Calculated properties

CdHg4S5 [I-4m2]
functional: PBE
cell volume per atom: 26.8 Å³/atom